Nb1 V5(10-10) surface (P-3m1) (slab thickness = 3.7 Å) was studied in r2SCAN, where its surface energy per unit area equals 2.78 J m⁻².
Within r2SCAN, the (110) surface of Ru4IrNiAl4 (P4mm) (8.3 Å film) is found to have a surface energy per unit area of 2.34 J m⁻².
Al2 Co1 Cu1(1 1 0) surface (Fm-3m) (slab thickness = 4.1 Å) was studied in LDA (remark: doubtful: it includes the strain energy of another functional's geometry), where its surface energy per unit area equals 1.81 J m⁻².
The (001) surface of CrIr4 (I4/m) (7.5 Å film) was studied in MACE-MPA-0 (machine-learned potential), where its surface energy per unit area equals 2.64 J m⁻².